* ordered Zr0.5Ti0.5NiSn (R3m, No. 160): r²SCAN crystallographic density Dx 7.54 g cm⁻³, formation energy with respect to competing phases 12 meV atom⁻¹, crystal binding energy relative to isolated atoms 5.02 eV/atom
* MnCoGa (P-3m1): r²SCAN crystallographic density Dx 7.99 g cm⁻³, crystal binding energy relative to isolated atoms 3.83 eV/atom, density of states at the Fermi level 0.51 per eV per atom
* LaKSe2 (R-3m, No. 166): r2SCAN+rVV10 crystallographic density Dx 4.38 g cm⁻³, formation energy with respect to competing phases -104 meV atom⁻¹, crystal binding energy relative to isolated atoms 4.74 eV/atom
* TaHfC2 (R-3m, No. 166): GGA-PBEsol crystallographic density Dx 13.82 g cm⁻³, density of states at the Fermi level 0.28 per eV per atom; vs measured: Ta0.5Hf0.5C (alloy, rock salt, Fm-3m): density = 13.6 g/cm³ (X-ray diffraction)